| crystal | space group | system | theory | calculated bandgap [eV] |
|---|---|---|---|---|
| AgTi3(1 0 0) surface | P4/nmm, #129 | 7.2 Å film | HSE06 | 0.0 |